Simulation summary

## AlMe3 adsorbed on a free monolayer of WS2, coverage 0.72 per nm², intact
RPBE-D3//r2SCAN+rVV10 results
remark: not checked against measurements
adsorption energy (against half a free Al2Me6 molecule): -0.19 eV